{"formula": "gaseous InCl3(NMe3)", "case": "name: trichloro(trimethylamine)indium", "xc": "binary-encounter-Bethe (BEB) theory on Hartree-Fock orbitals with an ωB97M-V threshold", "remark": "not checked against measurements", "total electron-impact ionization cross section at 12 eV [Å²]": 0.144, "total electron-impact ionization cross section at 15 eV [Å²]": 2.37}